Calculations on As on Si's site next to a vacancy of Si in diamond cubic Si in Fd-3m (charge 0, spin 1/2, about Cs symmetry, nucleus: Si with 3 Si at 2.34 Å, with the most spin) with PBEsol on HSE06 geometries yield an atomic spin population (Voronoi partitioning) of 0.399 electrons. Calculations on a silicon–carbon divacancy (V(Si)–V(C)) in 3C-silicon carbide (3C polytype, charge 0, spin 1, about C3v symmetry, nucleus: Si with 4 C at 1.83 to 1.91 Å, 1.83 Å from the atom with the most spin, mean of 3 alike) with DD-PBE0 on HSE06 geometries yield an atomic spin population (Voronoi partitioning) of 0.004 electrons.